formula & case & functional & remark & initial-state contribution to the In 1s binding energy shift from the average over In atoms in the defect-free film [eV] & defect-induced initial-state shift in the In 1s binding energy of the same atom [eV] \\
\hline
amorphous form of InGaZnO4 & In atom (bonded to 5 O; 2.50 Å from the defect) at interstitial H (charge +1; as a hydroxyl; nearest metals In at 2.5 Å, Ga at 2.5 Å, Zn at 2.5 Å, In at 2.5 Å and In at 3.0 Å) & DFT (r2SCAN) & not checked against measurements; a learned potential made the glass; without the cell's charged background, about 0.2 eV higher per unit of positive charge; with the core hole its sign may differ & 0.51 & 0.58 \\